Mg4SnSi3N8 in R3m, #160 by DFT-r2SCAN => formation energy -0.8 eV per atom
Ge4SnSiN8 in I-4, #82 by PET-MAD-S 1.6 (machine-learned potential) => formation energy -0.2 eV per atom
In2Te5 in Cmc21, sheet, 1 layer by r2SCAN+D3(BJ) => formation energy -0.2 eV per atom
Hf2Zr4TiNbO16 in Imm2 by MACE-MPA-0 (machine-learned potential) => formation energy -3.4 eV per atom
Hf4Sn3 in P6/mmm, #191 by SCAN (remark: doubtful: it includes the strain energy of another functional's geometry) => formation energy -0.1 eV per atom
ZrSn3O8 in I-42m by DFT-PBE => formation energy -2.0 eV per atom
Na2AgSb in Cmcm by DFT-r2SCAN (remark: doubtful: it includes the strain energy of another functional's geometry) => formation energy -0.4 eV per atom
HfZrSi2S2 in Imma, #74 by PW91 (remark: doubtful: it includes the strain energy of another functional's geometry) => formation energy -1.2 eV per atom
SrBiO2Cl in Cmcm, #63 by DFT-r2SCAN (remark: doubtful: it includes the strain energy of another functional's geometry) => formation energy -2.2 eV per atom
NaGeI3 in P21/m, sheet, 1 layer by MACE-MPA-0+D3(BJ) (machine-learned potential) => formation energy -0.9 eV per atom
Ba2CaPbNb4O12 in I4/mmm, #139 by revTPSS (remark: doubtful: it includes the strain energy of another functional's geometry) => formation energy -2.5 eV per atom
3R-MoSSe in R3m, #160 by DFT (LDA) => formation energy -0.9 eV per atom
Al4Sb2AsBi in I-42m, #121 by DFT-PBE => formation energy -0.2 eV per atom
HfZrSSe3 in Pm, #6 by SevenNet-l3i5+D3(BJ) (machine-learned potential) => formation energy -1.4 eV per atom
Mg6SiSnGe in Imm2 by PET-OMAD-S (machine-learned potential) => formation energy -0.2 eV per atom
AgSe in F-43m by DFT-PBE => formation energy 0.1 eV per atom